First-principles data

| Compound | Symmetry | Case | Theory | Remark | Defect pairing energy (negative when pairing is favourable) [eV] |
|---|---|---|---|---|---|
| Br1 N7 Zr6 | R3, rhombohedral | middle pair | PET-OMAD-S (machine-learned potential) | doubtful: the cells may differ in a second way, such as a distortion that only some of them made, so their differences needn't come from the stated change | -1.563 |
| intermetallic VIn15 | C2, monoclinic | far pair | PET-OMat-S (machine-learned potential) | doubtful: the cell, or its vacuum, may be too small for this result | -0.073 |
| Ga2 Ge3 Si31 | Fmm2, orthorhombic | far pair | GFN1-xTB (tight binding) | - | -0.094 |
| In9Ga3SbSe11 | Cm | close pair | MACE-MPA-0+D3(BJ) (machine-learned potential) | - | -0.076 |
| Hf2ScNb5C8 (hafnium scandium niobium carbide) | P1, triclinic | close pair | HSE06 | doubtful: it includes the strain energy of another functional's geometry | -0.095 |
| As5 Br1 W3 | C2/m, monoclinic | close pair | vdW-DF3-opt1 | doubtful: it includes the strain energy of another functional's geometry | -1.379 |
| Al13 Ge2 P10 Sb5 | P1, triclinic | close pair | PBEsol | doubtful: the reference from which the result counts may be unsound | 0.195 |
| As2 Au2 C4 Ta1 Zr7 | Cm, monoclinic | close pair | HISS | doubtful: it includes the strain energy of another functional's geometry | -0.012 |
| YTa7Se4 | Amm2 | middle pair | HSE06+D3(BJ) | doubtful: it includes the strain energy of another functional's geometry | 0.194 |
| HfZr9Ga6O2 | P1 | far pair | PET-MAD-S 1.6 (machine-learned potential) | - | -0.214 |
| Ti8MoSi3C3 | P1 | close pair | PET-OMAD-S (machine-learned potential) | - | 0.067 |
| Hg6Zn3TeS5Se3 | P1 | middle pair | HSE06 | doubtful: the reference from which the result counts may be unsound | -0.041 |